HSE06@PBE gives Li2BiNbO6 (space group R-3, #148) (at a pressure of 8 GPa) a calculated band gap of 3.12 eV.
DFT (PBE) predicts that a two-dimensional structure of Mn2VSbTe5 (+2% in-plane biaxial strain) has a calculated band gap of 0.00 eV.